[r²SCAN] InGaTlSb3 in Cc: mean Tl-site bond distance (CN = 4) = 2.881 Å
[r²SCAN] SrCa2Tl2As4 in No. 12: mean Tl-site bond distance (CN = 4) = 2.769 Å